Simulation summary

Crystal; Space group; Case; Theory; Result
BaBrI; F-43m; on the lattice of BaClI; PBEsol; "average nearest-neighbor distance ⟨d_NN⟩ 3.377 Å; mean bond length between the Br site and its 4 nearest neighbours 3.377 Å"
cubic BZO; -; +2.4% [001] uniaxial strain, lateral dimensions fixed; PBEsol; "average nearest-neighbor distance ⟨d_NN⟩ 2.279 Å; minimum first-shell distance around Zr 2.095 Å; d_max from Zr to its first coordination shell 2.146 Å"
Cd2Sn2S3Se; Pm; on the lattice of Pb2Sn2S3Se; PBEsol; "average nearest-neighbor distance ⟨d_NN⟩ 2.695 Å; mean bond length between the Cd site and its 6 nearest neighbours 2.888 Å"
Al3Ga2P5; I-4m2; at the lattice parameters of Ga2Al3As5; PBE; "average nearest-neighbor distance ⟨d_NN⟩ 2.482 Å; mean bond length between the P site and its 4 nearest neighbours 2.485 Å"
Sn8S2Se3Te3; Pmm2; biaxially strained by +2% in the (010) plane, cell otherwise fixed; PBE; "average nearest-neighbor distance ⟨d_NN⟩ 2.877 Å; minimum first-shell distance around Te 3.036 Å; d_max from Te to its first coordination shell 3.499 Å"
SnRu4Si3; R3; at the lattice parameters of Ru4GeSi3; r²SCAN; "average nearest-neighbor distance ⟨d_NN⟩ 2.410 Å; mean bond length between the Sn site and its 13 nearest neighbours 2.760 Å"
TiSe2; -; sheet, on the lattice of SnSe2; PBEsol; "average nearest-neighbor distance ⟨d_NN⟩ 2.604 Å; separation of the outermost nuclei along the surface normal 2.798 Å; mean bond length between the Ti site and its 6 nearest neighbours 2.604 Å"
CrVF6; -; freestanding sheet; PBEsol; "average nearest-neighbor distance ⟨d_NN⟩ 1.923 Å; separation of the outermost nuclei along the surface normal 2.043 Å; cell parameter a 5.178 Å; mean bond length between the F site and its 2 nearest neighbours 1.932 Å"